an extra Au atom in amorphous SiO2, charge +1, mean over cells' lowest sites by DFT (r2SCAN) (remark: this method missed its lab check; a learned potential made the glass) => d_NN of Au 2.10 Å